DFT results

Ti<sub>5</sub>Ge<sub>4</sub> (space group Pnma, No. 62) / DFT-PBEsol / intraband plasma frequency Ω<sub>p</sub> 1.6 eV / root-mean-square Fermi velocity 0.17 ×10⁶ m/s / density of states at the Fermi level for both spins 0.55 per eV per atom / electron–phonon coupling constant λ 0.25 / λ<sub>tr</sub> 0.25 / energy below which phonons contribute 50% of the transport coupling constant λ<sub>tr</sub> 23 meV
Pd<sub>5</sub>TlAs (space group P4/mmm, No. 123) / DFT (r2SCAN) / Drude plasma frequency in the a direction 3.0 eV / plasma energy along the c axis 3.5 eV
LiRhIn2 (space group Fm-3m) / DFT (r2SCAN) / intraband plasma frequency Ω<sub>p</sub> 7.1 eV / root-mean-square Fermi velocity 0.97 ×10⁶ m/s / density of states at the Fermi level for both spins 0.35 per eV per atom / electron–phonon coupling constant λ 0.37 / λ<sub>tr</sub> 0.39 / energy below which phonons contribute 50% of the transport coupling constant λ<sub>tr</sub> 11 meV
Hf<sub>2</sub>Pd (space group I4/mmm, No. 139) / DFT (r2SCAN) / intraband plasma frequency Ω<sub>p</sub> 4.8 eV / root-mean-square Fermi velocity 0.55 ×10⁶ m/s / density of states at the Fermi level for both spins 0.56 per eV per atom / electron–phonon coupling constant λ 0.36 / λ<sub>tr</sub> 0.35 / energy below which phonons contribute 50% of the transport coupling constant λ<sub>tr</sub> 11 meV
Zr<sub>6</sub>N<sub>5</sub> (space group C2/m, No. 12) / DFT (r2SCAN) / intraband plasma frequency Ω<sub>p</sub> 3.8 eV / root-mean-square Fermi velocity 0.45 ×10⁶ m/s / ħω_ln 31 meV / root-mean-square phonon energy ħω_2 weighted by electron–phonon coupling 40 meV / λ⟨(ħω)²⟩ 910 meV² / phonon energy at which the cumulative electron-phonon coupling λ(ω) reaches half its total 27 meV
Zr2Ga3 (space group Fdd2) / DFT (r2SCAN) / Drude plasma frequency in the a direction 3.1 eV / plasma energy ħω_p in the b direction 2.6 eV / plasma energy along the c axis 4.1 eV
LaPdGa (space group Pnma, No. 62) / DFT (r2SCAN) / Drude plasma frequency in the a direction 2.7 eV / plasma energy ħω_p in the b direction 3.0 eV / plasma energy along the c axis 2.5 eV
Ta4NbRh (space group Cmmm) / DFT (r2SCAN) / intraband plasma frequency Ω<sub>p</sub> 5.0 eV / root-mean-square Fermi velocity 0.57 ×10⁶ m/s / density of states at the Fermi level for both spins 0.50 per eV per atom / electron–phonon coupling constant λ 0.27 / λ<sub>tr</sub> 0.27 / energy below which phonons contribute 50% of the transport coupling constant λ<sub>tr</sub> 18 meV
WMo3 (space group Fm-3m) / PBEsol+SOC / intraband plasma frequency Ω<sub>p</sub> 7.3 eV / root-mean-square Fermi velocity 0.75 ×10⁶ m/s / density of states at the Fermi level for both spins 0.56 per eV per atom / electron–phonon coupling constant λ 0.38 / λ<sub>tr</sub> 0.36 / energy below which phonons contribute 50% of the transport coupling constant λ<sub>tr</sub> 23 meV
LaRuGe3 (space group I4mm) / DFT (r2SCAN) / intraband plasma frequency Ω<sub>p</sub> 4.0 eV / root-mean-square Fermi velocity 0.55 ×10⁶ m/s / density of states at the Fermi level for both spins 0.39 per eV per atom / electron–phonon coupling constant λ 0.37 / λ<sub>tr</sub> 0.38 / energy below which phonons contribute 50% of the transport coupling constant λ<sub>tr</sub> 15 meV
SmNiGe<sub>3</sub> (space group Cmmm, No. 65) / DFT (r2SCAN) / Drude plasma frequency in the a direction 4.8 eV / plasma energy ħω_p in the b direction 2.5 eV / plasma energy along the c axis 4.5 eV
Nb<sub>6</sub>Zn<sub>7</sub> (space group R-3m, No. 166) / DFT (r2SCAN) / intraband plasma frequency Ω<sub>p</sub> 2.3 eV / root-mean-square Fermi velocity 0.33 ×10⁶ m/s / ħω_ln 19 meV / root-mean-square phonon energy ħω_2 weighted by electron–phonon coupling 20 meV / λ⟨(ħω)²⟩ 87 meV² / phonon energy at which the cumulative electron-phonon coupling λ(ω) reaches half its total 20 meV